| compound | space group | system | method | remark | ionisation energy [eV] |
|---|---|---|---|---|---|
| skutterudite Co2Ge3S3 | R-3 | (01-12) surface, ending in half a plane of S over Ge, from the bulk band edges | DFT (r2SCAN) | - | 4.71 |
| K2MgCl4 | No. 139 | (001) surface plane, Cl-terminated, with K beneath, from the bulk band edges | hybrid DFT (HSE06) | - | 7.15 |
| Na3Ca3GaP4 | P63mc | (10-10) surface, ending in Ca over 2 Na, from the bulk band edges | DFT (r2SCAN) | - | 2.48 |
| monoclinic erbium oxide hydroxide | - | (001) surface plane, O-terminated, with H beneath, from the bulk band edges | hybrid DFT (HSE06) | 4f levels left out | 5.52 |
| LiRuF6 | No. 148 | (01-12) surface plane, F-terminated, with 2 F beneath, from the bulk band edges | hybrid DFT (HSE06) | - | 10.58 |
| AgCuGa2O4 | P-6m2 | (10-10) surface, ending in CuO2 over 2 Ga, from the bulk band edges | hybrid DFT (HSE06) | - | 5.84 |
| Ba4PtO6 | No. 167 | (10-11) surface plane, Ba-terminated, with O beneath, from the bulk band edges | hybrid DFT (HSE06) | - | 4.12 |
| barium zinc fluoride | No. 36 | (110) surface plane, F-terminated, with Zn beneath, from the bulk band edges | hybrid DFT (HSE06) | - | 8.82 |
| Ca4(CN2)N2 | No. 62 | (102) surface plane, terminated by N (out of CaN2), with C (out of CaC), Ca (out of CaC), CaN, CaCN2, CaN (out of CaN2) and N beneath, from the bulk band edges | hybrid DFT (HSE06) | - | 4.05 |
| copper dithiocyanate | No. 2 | (100) surface plane, S-terminated, with C beneath, from the bulk band edges | hybrid DFT (HSE06) | - | 7.10 |
| Ta9VO25 | I-4 | (120) surface, ending in O over O, O and O, from the bulk band edges | DFT (r2SCAN) | - | 8.09 |
| Ca2P2Se6 | No. 14 | (010) surface plane, Se-terminated, with Se and CaP beneath, from the bulk band edges | hybrid DFT (HSE06) | - | 6.51 |
| Ca2SiF8 | C2/m | (001) surface, ending in Ca over 3 F, from the bulk band edges | DFT (r2SCAN) | - | 7.58 |
| melilite-type Ba2FeGe2O7 | - | (100) surface plane, Ba-terminated, with O and GeO beneath, from the bulk band edges | r2SCAN+U | - | 1.85 |
| WMoSe4 | No. 187 | (0001) surface plane, Se-terminated, with Mo beneath, from the bulk band edges | r2SCAN+rVV10 | - | 5.08 |
| HgCd4Te5 | No. 160 | (01-120) surface plane, HgCd4Te5-terminated, with HgCd4Te5 beneath, from the bulk band edges | hybrid DFT (HSE06) | - | 5.56 |
| BaSn2S5 | No. 56 | (011) surface plane, S-terminated, with S and S beneath, from the bulk band edges | hybrid DFT (HSE06) | - | 6.62 |
| ScIn(BO3)2 | No. 148 | (01-12) surface plane, terminated by a half-occupied layer of B2O2, with 2 O beneath, from the bulk band edges | hybrid DFT (HSE06) | - | 9.06 |
| dicesium cerium hexachloride | No. 164 | (10-10) surface plane, CsCl-terminated, with 2 Cl beneath, from the bulk band edges | hybrid DFT (HSE06) | - | 7.36 |
| Ge5Te4S | Imm2 | (010) surface, ending in GeTe over Te, from the bulk band edges | hybrid DFT (HSE06) | - | 4.27 |
| C20H26MnN4O12S2 | No. 2 | (1-10) surface plane, terminated by H2O (out of CH2O), with 2 O (out of HO2), 2 H, H, 2 H (out of CH2), H (out of H2N), C3O (out of C4O), CS, MnC2H3N2O4 (out of MnC2H4N2O4) and CS beneath, from the bulk band edges | r2SCAN+rVV10 | - | 4.95 |
| Cd3Se2S | No. 9 | (010) surface plane, Cd2Se2-terminated, with Cd2SeS beneath, from the bulk band edges | r2SCAN+rVV10 | - | 6.10 |
| Cu4Ga3AlSe8 | P1 | (112) surface, ending in Cu2Ga2Se4 over Cu2GaAlSe4, from the bulk band edges | DFT (r2SCAN) | - | 5.11 |
| iron mononitride | No. 216 | (331) surface plane, terminated by a half-occupied layer of Fe, with a half-occupied layer of N and Fe beneath, from the bulk band edges | DFT (r2SCAN) | - | 4.22 |
| Nd3Si2S8Br | No. 15 | (001) surface plane, Si-terminated, with S beneath, from the bulk band edges | hybrid DFT (HSE06) | 4f levels left out | 6.78 |
| Han blue (BaCuSi4O10) | - | (001) surface plane, terminated by a half-occupied layer of Ba, with CuO4 beneath, from the bulk band edges | hybrid DFT (HSE06) | - | 5.06 |
| BaBPO5 | P3121 | (21-30) surface, ending in O (out of BO2) over BaPO2 (out of Ba2BP2O2), O, half a plane of O, BaP, BO (out of BO2), O, 2 O (out of 3 O), O, BO2, BaBPO2 (out of Ba2BP2O2), O, half a plane of O and BaP, from the bulk band edges | DFT (r2SCAN) | - | 7.20 |
| C14H10Li2O6 | No. 14 | (10-2) surface plane, H-terminated, with H and 2 C beneath, from the bulk band edges | r2SCAN+rVV10 | - | 5.21 |
| Ba2SeS | No. 166 | (10-14) surface plane, Ba2SeS-terminated, with Ba2SeS beneath, from the bulk band edges | r2SCAN+rVV10 | - | 4.58 |
| BiAs3S6 | P21/m | (001) surface, ending in S over As and S, from the bulk band edges | r2SCAN+rVV10 | - | 5.35 |
| Y4Zr3O12 | No. 2 | (01-2) surface plane, terminated by 3 O, with O beneath, from the bulk band edges | hybrid DFT (HSE06) | - | 7.39 |
| CuScW2O8 | No. 2 | (010) surface plane, terminated by a half-occupied layer of Cu, with O beneath, from the bulk band edges | hybrid DFT (HSE06) | - | 6.39 |